{"compound": "tungstenite (tungsten disulphide)", "space_group": "P63/mmc, No. 194", "system": "V(W)-C(S) associate, 2H polytype, at the measured lattice, charge -2, C1 symmetry, local vibrational mode: the 3rd highest of 4", "method": "r2SCAN", "Δω_harm (¹²C→¹³C at defect C) [1/cm]": -18.7}
{"compound": "zinc-blende GaAs", "space_group": "F-43m", "system": "Cu on Ga's site next to Si on Ga's site, charge -1, Cs symmetry, local vibrational mode: the highest of 3", "method": "r2SCAN", "change in harmonic wavenumber when the defect's silicon-28 atom is replaced by silicon-30 [1/cm]": -10.5}
{"compound": "HfSiO4", "space_group": "I41/amd", "system": "Al on Si's site next to a vacancy of O, charge 0, Cs symmetry, local vibrational mode: the 2nd highest of 2, mainly a stretch of O-Al, in a phonon gap", "method": "r2SCAN", "remark": "its lab check passed, but had no case like this", "change in harmonic vibrational frequency on ¹⁸O labelling of one ¹⁶O lying 1.72 Å from the Al of the defect [1/cm]": -27.0}
{"compound": "alpha-stannous oxide", "space_group": "P4/nmm, No. 129", "system": "H(i)-Na(Sn) associate, charge 0, C1 symmetry, local vibrational mode: the 3rd highest of 3, a bend or wag of H across its bond to O", "method": "r2SCAN", "harmonic frequency shift on replacing the defect's hydrogen with deuterium [1/cm]": -201.3, "harmonic H/D frequency ratio with the defect's H replaced by D": 1.352, "change in harmonic vibrational frequency on ¹⁸O labelling of one ¹⁶O lying 0.98 Å from the H of the defect [1/cm]": -1.9}
{"compound": "wurtzite GaN", "space_group": "P63mc", "system": "Li on Ga's site next to Si on Ga's site, charge 0, Cs symmetry, local vibrational mode: the 8th highest of 11, mostly of atoms other than the defect's Si and Li, in a phonon gap", "method": "r2SCAN", "remark": "its lab check passed, but had no case like this", "ν_harm(¹⁵N) − ν_harm(¹⁴N) for substitution of one N at a distance of 2.29 Å from the defect Li [1/cm]": -9.3}
{"compound": "ZB indium(III) phosphide", "system": "S(P)-P(In) associate, charge +1, C3v symmetry, local vibrational mode: the 5th highest of 6 found about its light atoms, shared by the defect's P and S, in a phonon gap", "method": "r2SCAN", "remark": "its lab check passed, but had no case like this; further local modes may be missing", "harmonic isotope shift for ³²S → ³⁴S at the S atom of the defect [1/cm]": -0.7}
{"compound": "3C-gallium(III) phosphide", "system": "O(P)-N(P) associate, charge 0, Cs symmetry, local vibrational mode: the highest of 5", "method": "r2SCAN", "harmonic ¹⁴N → ¹⁵N isotope shift for the defect N atom [1/cm]": -15.6}
{"compound": "wurtzite zinc(II) oxide", "system": "Li(Zn)-Al(Zn) associate, charge 0, Cs symmetry, local vibrational mode: the 7th highest of 10, in a phonon gap", "method": "r2SCAN", "remark": "its lab check passed, but had no case like this", "harmonic isotope shift for ⁷Li → ⁶Li substitution at the defect Li site [1/cm]": 2.9}
{"compound": "cubic yttria", "space_group": "Ia-3, No. 206", "system": "V(Y)-N(O) associate, charge +4, C1 symmetry, local vibrational mode: the highest of 6, mainly a stretch of O-N", "method": "r2SCAN", "remark": "its lab check passed, but had no case like this", "harmonic ¹⁴N → ¹⁵N isotope shift for the defect N atom [1/cm]": -34.2, "change in harmonic vibrational frequency on ¹⁸O labelling of one ¹⁶O lying 1.24 Å from the N of the defect [1/cm]": -17.3}
{"compound": "diamond-cubic germanium", "space_group": "Fd-3m, No. 227", "system": "Li(i)-Si(Ge) associate, at the measured lattice, charge +1, C2v symmetry, local vibrational mode: the 2nd highest of 6", "method": "r2SCAN", "change in harmonic wavenumber when the defect's silicon-28 atom is replaced by silicon-30 [1/cm]": -11.3}
{"compound": "rock-salt magnesia", "system": "N(O)-Li(Mg) associate, charge +3, Cs symmetry, local vibrational mode: the 3rd highest of 3, shared by the defect's Li and N", "method": "r2SCAN", "remark": "its lab check passed, but had no case like this", "harmonic ¹⁴N → ¹⁵N isotope shift for the defect N atom [1/cm]": -4.7, "harmonic isotope shift for ⁷Li → ⁶Li substitution at the defect Li site [1/cm]": 43.0}
{"compound": "4H-SiC", "space_group": "P63mc", "system": "Mg on Si's site next to Si on C's site, 4H polytype, charge +4, Cs symmetry, local vibrational mode: the 2nd highest of 2 found about its light atoms, mostly of atoms other than the defect's Si, in a phonon gap", "method": "r2SCAN", "remark": "its lab check passed, but had no case like this; further local modes may be missing", "change in harmonic wavenumber when the defect's silicon-28 atom is replaced by silicon-30 [1/cm]": -0.5}
{"compound": "2H-tungsten diselenide", "system": "H(i)-Cl(Se) associate, 2H polytype, at the measured lattice, charge 0, Cs symmetry, local vibrational mode: the 3rd highest of 3, a bend or wag of H across its bonds to W and Cl", "method": "r2SCAN", "harmonic frequency shift on replacing the defect's hydrogen with deuterium [1/cm]": -182.5, "harmonic H/D frequency ratio with the defect's H replaced by D": 1.384}
{"compound": "A-lanthana", "system": "V(La)-N(O) associate, charge +4, at a 4-fold site of O, C1 symmetry, local vibrational mode: the 2nd highest of 6", "method": "r2SCAN", "remark": "its lab check passed, but had no case like this", "harmonic ¹⁴N → ¹⁵N isotope shift for the defect N atom [1/cm]": -30.6}
{"compound": "corundum (aluminum oxide)", "system": "V(O)-N(O) associate, charge 0, C1 symmetry, local vibrational mode: the only one", "method": "r2SCAN", "remark": "its lab check passed, but had no case like this", "harmonic ¹⁴N → ¹⁵N isotope shift for the defect N atom [1/cm]": -22.2}
{"compound": "bixbyite indium(III) oxide", "system": "Si(In)-Ge(In) associate, charge +2, C1 symmetry, local vibrational mode: the 5th highest of 5 found about its light atoms, mostly of atoms other than the defect's Si", "method": "r2SCAN", "remark": "its lab check passed, but had no case like this", "change in harmonic wavenumber when the defect's silicon-28 atom is replaced by silicon-30 [1/cm]": -2.0}